According to DFT-r2SCAN, carbon-site nitrogen paired with hydrogen at an interstitial site in 3C-SiC (F-43m) (3C polytype, charge 0, C2v symmetry, atom: the defect's N, with 4 Si and 1 H as neighbours) has an Einstein frequency along the stiffest axis (all other atoms fixed) of 643 cm^-1, a second-highest vibrational wavenumber from the single-atom partial Hessian (all other atoms frozen) of 641 cm^-1 and an Einstein wavenumber along the softest principal axis (all other atoms fixed) of 559 cm^-1.